ScGaGeSiO7 (#1), (001) biaxial strain, ε = -1% / r2SCAN+D3(BJ)-ATM / average electron effective mass: 0.48 mₑ